Calculated properties

optB86b-vdW gives CaCo2O6 (P-31m) a net magnetization of 0.45 Bohr magnetons per atom. sX-LDA gives Cu₆SiO₈ (F4̄3m, cubic) a net magnetization of 0.40 Bohr magnetons per atom. TPSS predicts that MnGe₄ (Im3̄m, cubic) has a net magnetization of 0.59 Bohr magnetons per atom. DFT-r2SCAN gives Cu2Sb-type MnAlGe (P4/nmm) (-1% biaxial strain in the (110) plane) a net magnetization of 0.78 Bohr magnetons per atom. Measurements on unstrained MnAlGe (Cu2Sb type, P4/nmm) find a saturation moment per atom of 0.567 μB (spontaneous moment).